DFT results

With r2SCAN+rVV10, we obtain for Bi2HgF12 (P-1) an electron mass (at 17° from the normal to the ac plane) of 0.65 m_e, an electron mass (at 11° from a) of 0.70 m_e and an electron mass (at 5° from the normal to the ab plane) of 0.71 m_e.
With r2SCAN, we obtain for PbCdZnO4 (Imma) an energy above hull of 58 meV/atom, a cohesive energy of 3.60 eV/atom, a density of 7.91 g/cm³ and a formation energy with spin-orbit coupling of -1.176 eV/atom.
With r2SCAN, we obtain for Y8C3As2 (C2/m) a states at the Fermi level of 0.47 per eV per atom.
Calculations on C30H16CuN6O2 (P-1) with r2SCAN+rVV10 yield a nearest neighbours (C–H) of 1.08 Å, a nearest neighbours (C–N) of 1.16 Å, a nearest neighbours (C–O) of 1.30 Å, a nearest neighbours (C–C) of 1.36 Å and a nearest neighbours (Cu–N) of 1.93 Å.
Calculations on K8P2S (Immm) with HSE06 yield a calculated least direct gap of 1.37 eV and a calculated band gap with spin-orbit coupling of 1.31 eV.
With r2SCAN, we obtain for η-carbide Mo6Ni6C a field gradient Vzz (Mo) of 4.92 ×10²¹ V/m², a field gradient's asymmetry (Mo) of 0.04, a quadrupole coupling size (Mo) of 2.62 MHz, a highest NQR line (Mo) of 0.785 MHz and a field gradient Vzz (C) of 0.00 ×10²¹ V/m².
With r2SCAN, we obtain for Ba4GdSbO8 (Cmmm) a Curie Weiss temperature of -0.25 K.
Calculations on BiSe2 (C2/m) with r2SCAN+rVV10 shifted to the HSE06 gap yield a refractive index at 589 nm (along b) of 4.41, a refractive index at 589 nm (at 52° from c) of 4.45 and a refractive index at 589 nm (at 15° from a) of 4.89.
With r2SCAN, we obtain for Sr3Lu(BO3)3 (R-3) a distance to the next valence band of 0.00 eV.
With HSE06, we obtain for AgZnInF6 (P-31c) a calculated least direct gap of 3.57 eV and a calculated band gap with spin-orbit coupling of 3.50 eV.
Calculations on C16H14OS (Pc) with r2SCAN+rVV10 shifted to the HSE06 gap yield a refractive index at 589 nm (at 3° from c) of 1.70, a refractive index at 589 nm (along b) of 1.88 and a refractive index at 589 nm (nearly perpendicular to the bc plane) of 2.10.
Calculations on Ca2Pd3Al (R-3m) with r2SCAN yield a plasma frequency of 4.45 eV, a rms Fermi velocity of 5.94 ×10⁵ m/s, a resistivity times mean free path of 15.7 ×10⁻¹⁶ Ω m², a lowest plasma frequency of 3.85 eV, a highest plasma frequency of 5.45 eV and a resistivity times mean free path along best axis of 11.2 ×10⁻¹⁶ Ω m².